Computed values

[r2SCAN+rVV10] Na4LiPa3Se8 (R-3m, rhombohedral): DOS at EF with SOC = 0.50 per eV per atom
[r²SCAN] Ti4Pd3Pt (Pmmm, orthorhombic): DOS at EF with SOC = 1.16 per eV per atom
[r²SCAN] Y3Mg3Ir2Pt (P-62m, hexagonal): DOS at EF with SOC = 0.57 per eV per atom, cohesion energy calculated with SO coupling = 4.72 eV per atom
[r²SCAN] TiNbRhAu (P4mm, tetragonal): DOS at EF with SOC = 1.00 per eV per atom
[r²SCAN] HfZrCoRh (F-43m, cubic): DOS at EF with SOC = 0.66 per eV per atom, cohesion energy calculated with SO coupling = 5.96 eV per atom
[r²SCAN] Ca3Ir2Ga2 (Pbcm, orthorhombic): DOS at EF with SOC = 0.43 per eV per atom
[r²SCAN] TaPd2Pt8 (C2/m): DOS at EF with SOC = 0.96 per eV per atom
[r2SCAN+rVV10] Cs3Tb2US6 (C2/m) (remark: 4f levels left out): DOS at EF with SOC = 0.13 per eV per atom